Task: estimate the HSEsol result for lanthanum orthoborate (C2/c).
Answer: net magnetization 0.00 Bohr magnetons per atom

Q: What does r²SCAN+rVV10 give for BaLuAgTe3 (Cmcm)?
A: The net magnetization is 0.00 Bohr magnetons per atom.

Q: What does r²SCAN+rVV10 give for CsBa4Si5 (Cmcm)?
A: The net magnetization is 0.00 Bohr magnetons per atom.

Q: What does DFT-r2SCAN give for YRu$_2$As$_2$ (yttrium ruthenium arsenide) (I4/mmm)?
A: The net magnetization is 0.00 Bohr magnetons per atom.